DFT results

crystal, space group, case, functional, remark, result
BeLa3AlS7, P6_3, "Te_S defect (site 1 of 3), site fraction 1/28", hybrid DFT (HSE06), doubtful: it includes the strain energy of another functional's geometry, substitution energy E_sub 1.55 eV
half-Heusler YbPdBi(110) slab, -, film 4.7 angstroms in thickness, DFT (r2SCAN), -, surface formation energy 0.89 J/m^2
SrRh2As2(001) slab, P2_1/c, film 12.6 angstroms in thickness, hybrid DFT (HSE06), -, calculated band gap Eg 0.00 eV
ordered Tl2S0.5Se0.5(010) slab, C2/m, film 8.7 angstroms in thickness, DFT-PBEsol, -, E_vac − E_VBM 3.93 eV
V2Ni3(001) slab, Cmcm, film 8.2 angstroms in thickness, DFT (r2SCAN), doubtful: it includes the strain energy of another functional's geometry, surface formation energy 2.47 J/m^2
CaGa2SnO6, R-3, -, DFT-PBEsol, -, single-crystal elastic constant C44 36.82 GPa; Γ-point frequency of the computational cell's topmost phonon branch 592.6 cm⁻¹; Poisson's ratio (Voigt–Reuss–Hill average) 0.278; polycrystalline longitudinal sound velocity 6.182 km/s; aggregate shear-wave velocity VS 3.427 km/s; Debye temperature ΘD from the average sound velocity 484.3 K
Sc2RuPd, P4/mmm, "Nb_Sc defect, site fraction 1/16", r2SCAN+SOC, -, density of states within about 0.4 eV of the Fermi energy 0.403 states/eV per atom
KCaBrI2(010) slab, P2_1/m, film 4.6 angstroms in thickness, HSE03, -, calculated band gap Eg 4.88 eV
Fe6CSi2, P-62m, "As_Si defect, site fraction 1/6", DFT-PBEsol, -, density of states within about 0.4 eV of the Fermi energy 0.838 states/eV per atom; spin polarisation near the Fermi level -54.45 %; total spin moment per cell 33.64 μB; largest atomic spin magnetic moment 2.103 μB
Zr2BiO2, I4/mmm, -, DFT-PBEsol, -, volume 15.9 Å³/atom
Ta3Pd, Cmmm, -, HSE12s, -, density of states within about 0.2 eV of the Fermi energy 0.808 states/eV per atom; mean carrier speed at the Fermi energy 4.594 10⁵ m/s
MgBeSi2As4, I-4, "In_Si defect (site 2 of 2), site fraction 1/10", MACE-MPA-0 (machine-learned potential), -, substitution energy E_sub -0.01 eV